crystal	case	method	remark	quadrupole coupling C_Q of ⁷¹Ga [MHz]	field-gradient asymmetry η
InGaZnO4 (amorphous, low density, 5.53 g/cm³)	Ga atom (bonded to 5 O; 3.92 Å from the defect) at an O vacancy holding one H (charge +1; as H on metal; the missing O was bonded to 3 In and 1 Ga; nearest metals Ga at 1.9 Å, In at 2.2 Å, In at 2.4 Å, In at 2.6 Å and Zn at 3.3 Å)	r²SCAN	such values missed their lab check; a learned potential made the glass; includes a lasting rearrangement of the glass	14.6	0.63